1. GaInSSe [#160], +1.6% biaxial strain in (0001), no Poisson relaxation: MACE-MPA-0+D3(BJ) (machine-learned potential) energy difference ΔE with respect to the unstrained lattice 4.530 meV per atom, avg. in-plane stress (+ = tension) 1.675 GPa
2. Ga2InP3 [P3m1], -2.25% biaxial strain in the (0001) plane: HSE06@PBE calculated min. direct gap 1.856 eV
3. CdMgGe₂O₆ [#146]: MACE-MPA-0 (machine-learned potential) mean atomic volume 10.9 A^3/atom
4. NbTa [#11]: PBE enthalpy of formation 0.00 eV per atom